We ran HSE06-D3(BJ)//r2SCAN+rVV10 with a ωB97M-V cluster correction on the etch step (*O)3Si(OH) + HF(g) → (*O)2SiF(OH) + *OH (HF breaking the Si-O back bond) on TMS-functionalized amorphous SiO<sub>2</sub> with 2.1 O-TMS groups/nm² and 2.1 OH groups/nm² (initial d(Si-O) = 1.60, 1.61, 1.62, 1.65 Å at the reacting Si, 1.60 Å bond broken, cell area 1.45 nm²) (remark: r2SCAN+rVV10 missed its lab check on barriers; one patch of a glass that a learned potential made; one site of one small amorphous model) and found that its barrier height ΔE‡ above the adsorbed pre-reaction complex is 1.49 eV, its E<sub>TS</sub> (relative to separated reactants) is 1.08 eV and its reverse barrier is 0.54 eV. When the reaction Mo(MeCp)(CO)2(NO) → Mo(MeCp)(CO)(NO)* + CO* (Mo(MeCp)(CO)2(NO) = dicarbonyl(methylcyclopentadienyl)(nitrosyl)molybdenum) on clean platinum (111) surface (1.07 nm² supercell) is calculated with RPBE//r2SCAN+rVV10 (remark: r2SCAN+rVV10 missed its lab check on barriers; a lower path may exist; its electronic state is in doubt), the barrier height measured from the adsorbed state is 0.30 eV and the apparent activation energy relative to the separated reactants is -0.26 eV. When the reaction [C5H7O2]* + Hf(NEtMe)4 → NEtMe* + [C5H7O2]Hf(NEtMe)3* (Hf(NEtMe)4 = tetrakis(ethylmethylamido)hafnium) at a full inhibitor layer of acetylacetone (enol) (bound by Hacac + OH* → C5H7O2* + H2O; 3.3 per nm²), less one molecule per cell, on amorphous HfO<sub>2</sub> film surface with an areal OH density of 6.7/nm² (1.19 nm² supercell) is calculated with r2SCAN+rVV10 (remark: not checked against measurements; crowded by its periodic images; from a constrained structure, not a true saddle; one patch of a glass that a learned potential made), the barrier height measured from the adsorbed state is 2.23 eV. When the etch step *Ge + *OH + HF(g) → *Ge-F + H2O(g) (HF turning OH into H2O; once the site has reacted with 1 HF) on clean GeO<sub>2</sub>(110) (rutile) (1.07 nm² surface cell) is calculated with RPBE//r2SCAN+rVV10 (remark: not checked against measurements; sensitive to the slab's thickness), the barrier height measured from the adsorbed state is 0.17 eV, the E<sub>TS</sub> relative to the separated reactants is 0.09 eV and the E<sub>TS</sub> − E<sub>products</sub>(ads) is 0.10 eV. When the reaction H(g) + H* → H2(g) (abstraction by a radical) at a surface Si atom on H-terminated Si<sub>0.5</sub>Ge<sub>0.5</sub>(001)-(2×1), pseudomorphically strained to Si (−2.0%) (2.36 nm² surface cell) is calculated with r2SCAN+rVV10 (remark: this method missed its lab check on barriers; no saddle was found; one random arrangement of the alloy), the E<sub>a</sub> from the start of the path is 0.00 eV. When the reaction O-H* + RuCpEt(CO)2 → O-Ru(C5H5)(CO)2* + C2H6 (RuCpEt(CO)2 = dicarbonyl(cyclopentadienyl)(ethyl)ruthenium) on TiN(111) capped by 1 ML O in the next-layer N positions, with one in three O bearing H (0.93 nm² supercell) is calculated with optB88-vdW//r2SCAN+rVV10 (remark: r2SCAN+rVV10 missed its lab check on barriers), the barrier height measured from the adsorbed state is 2.34 eV and the apparent activation energy relative to the separated reactants is 1.32 eV. We ran r2SCAN+rVV10 on the reaction Mo(CO)6 → Mo(CO)5* + CO on Si(100)-(2×1), with one Cl on each dimer atom (1.18 nm² cell) (remark: this method missed its lab check on barriers) and found that its barrier height measured from the adsorbed state is 1.55 eV and its apparent activation energy relative to the separated reactants is 1.21 eV. When the ligand transfer F* + SiCl4 → Cl* + SiFCl3, which hands Cl to a top Hf atom (originally bonded to 6 F) on amorphous HfF4 (1.39 nm² cell) is calculated with rev-vdW-DF2//r2SCAN+rVV10 (remark: r2SCAN+rVV10 missed its lab check on barriers; one site of one small amorphous model), the barrier height measured from the adsorbed state is 0.71 eV, the E<sub>TS</sub> relative to the separated reactants is 0.31 eV, the E<sub>TS</sub> − E<sub>products</sub>(ads) is 0.82 eV and the overall barrier including desorption (largest rise from any state to a later one) is 0.71 eV. We ran optB88-vdW//r2SCAN+rVV10 on the reaction Ru(cymene)(chd) → Ru(cymene)* + chd (Ru(cymene)(chd) = (1,3-cyclohexadiene)(p-cymene)ruthenium) on amorphous Al<sub>2</sub>O<sub>3</sub> film surface with an areal OH density of 7.2/nm² (1.11 nm² supercell) (remark: r2SCAN+rVV10 missed its lab check on barriers; a lower path may exist; crowded by its periodic images; includes a surface proton's move; one patch of a glass that a learned potential made; the products lie above the transition state; the saddle may be that of another motion; the slab has a lower form) and found that its barrier height measured from the adsorbed state is 1.35 eV. We ran RPBE//r2SCAN+rVV10 on the reaction SiH3* + H* → SiH2* + H2(g) (elimination from an adsorbed fragment; the group's H leaves with the other site's H) at neighbouring atoms of two dimers in one row (Ge-SiH3 and Ge-H) on H-terminated Ge(001)-(2×1) except at the reaction site (2.56 nm² surface cell) (remark: not checked against measurements; may be too high, as the path was followed without spin) and found that its barrier height is 2.22 eV. When the reaction CH3(g) + H* → CH4(g) (abstraction by a radical) at a surface C atom on H-covered 4H-SiC(000-1) (0.98 nm² surface cell) is calculated with rev-vdW-DF2//r2SCAN+rVV10 (remark: r2SCAN+rVV10 missed its lab check on barriers), the ΔE‡ (from the adsorbed state) is 0.17 eV, the TS energy vs. separated reactants is 0.05 eV, the barrier for the back reaction of the adsorbed products is 0.56 eV and the overall energy barrier including desorption (largest rise from any state to a later one) is 0.17 eV. We ran r2SCAN+rVV10 on the reaction C4H12NOSi* + H* → C4H13NOSi at a full inhibitor layer of bis(dimethylamino)dimethylsilane (bound by SiMe2(NMe2)2 + H* → SiC4H12N* + C2H7N; 3.1 per nm²) on amorphous Ta2O5 with 4.7 OH per nm² (1.27 nm² cell) (remark: this method missed its lab check on layers' densities and losses; one patch of a glass that a learned potential made; the slab has a lower form) and found that its activation energy E<sub>a</sub> is 0.53 eV, its ΔE<sub>rxn</sub> (adsorbed products) is 0.52 eV, its energy of reaction to the separated products is 2.19 eV and its energy required to desorb the gaseous product is 1.67 eV. When the reaction O-Zr(C5H5)(NMe2)2* + O3 → O-Zr(NMe2)2(C5H5O3)* (oxidant's insertion; following O-H* + ZrCp(NMe2)3 → O-Zr(C5H5)(NMe2)2* + HNMe2; the grafted Zr is bonded to two O of the surface) on hydroxylated monoclinic ZrO2(-111), with 4.5 bridging OH per nm² (1.33 nm² cell) is calculated with r2SCAN+rVV10 (remark: not checked against measurements; a higher saddle may lie on the way; an electron probably moves on adsorption; one determinant describes ozone poorly; the surface has already gained unpaired spins), the ΔE‡ (from the adsorbed state) is 1.50 eV. We ran RPBE//r2SCAN+rVV10 on the reaction N-Hf(C5H5)(NMe2)2* + NH3 → N-Hf(C5H5)(NH2)(NMe2)* + HNMe2 (co-reactant's ligand exchange; following N-H* + HfCp(NMe2)3 → N-Hf(C5H5)(NMe2)2* + HNMe2; the grafted Hf is bonded to one NH of the surface) on β-Si<sub>3</sub>N<sub>4</sub>(0001) bearing 6.0 NH<sub>2</sub> groups and 6.0 NH groups per nm² (1.50 nm² surface cell) (remark: r2SCAN+rVV10 missed its lab check on barriers) and found that its ΔE‡ (from the adsorbed state) is 1.03 eV, its TS energy vs. separated reactants is 1.07 eV, its barrier for the back reaction of the adsorbed products is 0.36 eV and its overall energy barrier including desorption (largest rise from any state to a later one) is 1.07 eV. We ran optB88-vdW//r2SCAN+rVV10 on the reaction Zr(NMe2)4 → Zr(NMe2)3* + NMe2* (Zr(NMe2)4 = tetrakis(dimethylamido)zirconium) on clean cobalt (0001) surface (0.84 nm² supercell) (remark: r2SCAN+rVV10 missed its lab check on barriers; crowded by its periodic images) and found that its barrier height measured from the adsorbed state is 0.53 eV and its apparent activation energy relative to the separated reactants is -2.05 eV. When the reaction aniline → NHPh* + H* (by N-H scission) on clean ruthenium (10-10) surface (0.92 nm² supercell) is calculated with rev-vdW-DF2//r2SCAN+rVV10 (remark: r2SCAN+rVV10 missed its lab check on barriers; its electronic state is in doubt; r2SCAN+rVV10's magnetism here may be an artefact), the barrier height measured from the adsorbed state is 0.85 eV and the apparent activation energy relative to the separated reactants is -2.02 eV.